First-principles data

Q: What does PBEsol give for PtTi (space group C2/m)?
A: The shortest interatomic distance involving Pt is 2.619 angstrom.

Task: estimate the PBEsol result for PtFe3 (space group P2/m, No. 10).
Answer: shortest interatomic distance involving Pt 2.538 angstrom

Task: estimate the rev-vdW-DF2 result for PtTiO4 (space group C2/m, No. 12).
Answer: shortest interatomic distance involving Pt 2.034 angstrom